{"compound": "MgO", "space_group": "Fm-3m", "system": "Ga on Mg's site next to Sc on Mg's site, charge +1, spin 1/2, about C2v symmetry, nucleus: Mg with 6 O at 2.08 to 2.11 Å, 4.13 Å from the atom with the most spin, mean of 2 alike", "method": "PBEsol on HSE06 geometries", "remark": "this charge is never the stable one; the isotropic part lacks core polarization", "²⁵Mg Fermi contact term a_iso [MHz]": -6.29, "axial component b of the ²⁵Mg hyperfine tensor (A∥ = A_iso + 2b) [MHz]": -0.23}
{"compound": "4H-SiC", "space_group": "P63mc", "system": "Al on Si's site next to Mg on Si's site, 4H polytype, charge -1, spin 1, on the hexagonal site of Si and the quasi-cubic site of Si, about Cs symmetry, nucleus: Mg with 4 C at 2.06 to 2.15 Å, part of the defect, 2.13 Å from the atom with the most spin", "method": "HSE06", "remark": "the isotropic part lacks core polarization", "²⁵Mg Fermi contact term a_iso [MHz]": 5.37, "axial component b of the ²⁵Mg hyperfine tensor (A∥ = A_iso + 2b) [MHz]": 1.80}
{"compound": "c-In2O3", "system": "pair made of Mg on the In site and Si on the In site, charge +1, spin 1/2, on the In site with 6 O at a mean 2.18 Å and the In site with 6 O at a mean 2.19 Å, about C1 symmetry, nucleus: Mg with 5 O at 2.06 to 2.15 Å, part of the defect, 2.13 Å from the atom with the most spin", "method": "HSE06", "remark": "a lower, rearranged state exists; the isotropic part lacks core polarization", "²⁵Mg Fermi contact term a_iso [MHz]": 2.34, "axial component b of the ²⁵Mg hyperfine tensor (A∥ = A_iso + 2b) [MHz]": -0.27}
{"compound": "α-Al2O3", "space_group": "R-3c", "system": "Mg on Al's site next to Zn on Al's site, charge 0, spin 1, about C1 symmetry, nucleus: Mg with 6 O at 1.93 to 2.07 Å, part of the defect, 1.99 Å from the atom with the most spin", "method": "r2SCAN on HSE06 geometries", "remark": "the isotropic part lacks core polarization", "²⁵Mg Fermi contact term a_iso [MHz]": 1.46, "axial component b of the ²⁵Mg hyperfine tensor (A∥ = A_iso + 2b) [MHz]": 0.10}
{"compound": "alpha-quartz GeO2", "space_group": "P3121, no. 152", "system": "Mg on the Ge site, charge -1, spin 1/2, about C2 symmetry, nucleus: Mg with 4 O at 1.87 to 1.97 Å, part of the defect, 1.96 Å from the atom with the most spin", "method": "DD-PBE0 on HSE06 geometries", "remark": "the isotropic part lacks core polarization", "²⁵Mg Fermi contact term a_iso [MHz]": 4.57, "axial component b of the ²⁵Mg hyperfine tensor (A∥ = A_iso + 2b) [MHz]": 0.11}
{"compound": "HfO2", "space_group": "Pca21", "system": "Mg on Hf's site next to a vacancy of O, charge +1, spin 1/2, on the O site with 3 Hf at a mean 2.10 Å, about C1 symmetry, nucleus: Mg with 6 O at 2.05 to 2.27 Å, part of the defect, 2.24 Å from the atom with the most spin", "method": "r2SCAN on HSE06 geometries", "remark": "this charge is never the stable one; the electron may be partly the host's own; the isotropic part lacks core polarization", "²⁵Mg Fermi contact term a_iso [MHz]": 1.55, "axial component b of the ²⁵Mg hyperfine tensor (A∥ = A_iso + 2b) [MHz]": -0.23}
{"compound": "wurtzite AlN", "system": "pair made of Mg on the Al site and Ti on the Al site, charge -1, spin 1/2, about Cs symmetry, nucleus: Mg with 4 N at 2.01 to 2.07 Å, part of the defect, 3.0 Å from the atom with the most spin", "method": "DD-PBE0 on HSE06 geometries", "remark": "the isotropic part lacks core polarization", "²⁵Mg Fermi contact term a_iso [MHz]": 0.23, "axial component b of the ²⁵Mg hyperfine tensor (A∥ = A_iso + 2b) [MHz]": -0.17}
{"compound": "zinc-blende GaP", "system": "pair made of Mg on the Ga site and Mg on the Ga site, charge -1, spin 1/2, about C2v symmetry, nucleus: Mg with 4 P at 2.45 to 2.49 Å, part of the defect, 2.49 Å from the atom with the most spin, mean of 2 alike", "method": "DD-PBE0 on HSE06 geometries", "remark": "probably depends on the cell's size; the isotropic part lacks core polarization", "²⁵Mg Fermi contact term a_iso [MHz]": 2.20, "axial component b of the ²⁵Mg hyperfine tensor (A∥ = A_iso + 2b) [MHz]": -0.85}
{"compound": "alpha-quartz SiO2", "space_group": "P3221, no. 154", "system": "pair made of Mg on the Si site and Mg on the Si site, charge -1, spin 1/2, about C1 symmetry, nucleus: Mg with 4 O at 1.84 to 2.20 Å, part of the defect, 4.64 Å from the atom with the most spin", "method": "r2SCAN on HSE06 geometries", "remark": "the isotropic part lacks core polarization", "²⁵Mg Fermi contact term a_iso [MHz]": 0.00, "axial component b of the ²⁵Mg hyperfine tensor (A∥ = A_iso + 2b) [MHz]": -0.04}
{"compound": "tetragonal SrTiO3", "space_group": "I4/mcm", "system": "Mg on Ti's site next to interstitial H, charge 0, spin 1/2, about C1 symmetry, nucleus: Mg with 6 O at 1.96 to 2.09 Å and 1 H at 2.00 Å, part of the defect, 2.05 Å from the atom with the most spin", "method": "PBEsol on HSE06 geometries", "remark": "this charge is never the stable one; some of the distortion may be the host's own; the isotropic part lacks core polarization", "²⁵Mg Fermi contact term a_iso [MHz]": 1.54, "axial component b of the ²⁵Mg hyperfine tensor (A∥ = A_iso + 2b) [MHz]": -0.16}
{"compound": "cubic diamond (C)", "system": "pair made of a substitutional Be atom and a substitutional Mg atom, charge 0, spin 1, about C3v symmetry, nucleus: Mg with 1 Be at 1.90 Å and 6 C at 2.00 to 2.18 Å, part of the defect, 2.0 Å from the atom with the most spin", "method": "HSE06", "remark": "the isotropic part lacks core polarization", "²⁵Mg Fermi contact term a_iso [MHz]": 12.7, "axial component b of the ²⁵Mg hyperfine tensor (A∥ = A_iso + 2b) [MHz]": 1.61}
{"compound": "ZnGaInO4", "space_group": "P2/m, no. 10", "system": "pair made of Mg on the Zn site and W on the In site, Ga and Zn ordered in rows, charge +2, spin 1/2, on the In site with 6 O at a mean 2.19 Å, about C1 symmetry, nucleus: Mg with 5 O at 1.95 to 2.18 Å, part of the defect, 3.6 Å from the atom with the most spin", "method": "DD-PBE0 on HSE06 geometries", "remark": "sensitive to the k-mesh; the isotropic part lacks core polarization", "²⁵Mg Fermi contact term a_iso [MHz]": -0.15, "axial component b of the ²⁵Mg hyperfine tensor (A∥ = A_iso + 2b) [MHz]": -0.09}